Within DFT (LDA), SnHgS2 (P3m1) (remark: doubtful: it relaxed to a cell whose proportions differ from the given one's by over 8%) is found to have a volume per atom of 24.5 Å³/atom.
Within DFT-HSE06, LaPd (Cmcm) is found to have a volume per atom of 25.8 Å³/atom.
rhombohedral Zr<sub>3</sub>N<sub>2</sub> (R-3m) was studied in DFT (LDA), where its volume per atom equals 14.0 Å³/atom.
Within DFT-r2SCAN, 211 MAX phase V<sub>2</sub>AlC (biaxially strained by -1.5% in the (11-20) plane) is found to have a volume per atom of 11.6 Å³/atom.
Within DFT-r2SCAN, tetragonal CsAcF<sub>4</sub> (P4/mmm) (+2% [001] uniaxial strain) is found to have a volume per atom of 21.4 Å³/atom.
Within DFT-PBEsol, Nb2CN (P63/mmc) is found to have a volume per atom of 11.0 Å³/atom.
Within DFT-r2SCAN, monoclinic WVGe<sub>2</sub>Si<sub>2</sub> (Cm) is found to have a volume per atom of 13.9 Å³/atom.
Within DFT-PBEsol, monoclinic Ga<sub>4</sub>Al<sub>2</sub>N<sub>4</sub>SbP (Cm) (biaxially strained by +3% in the (100) plane) is found to have a volume per atom of 15.1 Å³/atom.
Within PET-OMat-S (machine-learned potential), rhombohedral BaPdInAl (R3m) is found to have a volume per atom of 27.5 Å³/atom.
full-Heusler FeCo<sub>2</sub>Ge (+0.8% [111] uniaxial strain) was studied in DFT-r2SCAN, where its volume per atom equals 11.6 Å³/atom.
rhombohedral CuAlSn<sub>2</sub>O<sub>6</sub> (R3) (under an applied pressure of 16 GPa) was studied in DFT-r2SCAN, where its volume per atom equals 10.1 Å³/atom.
cubic IrPdCuAl (F-43m) (-0.5% [110] uniaxial strain) was studied in GAM, where its volume per atom equals 13.8 Å³/atom.